Computed values

crystal  symmetry  case  theory  share of the heat-carrying phonons' scattering that is by four-phonon collisions at 150 K by the Boltzmann equation in r2SCAN [%]  free path beyond which half of the heat is carried at 150 K by the Boltzmann equation in r2SCAN [nm]
Rb3In10Sb7  Cc  temperature: 150  r2SCAN+rVV10  11.5  13.1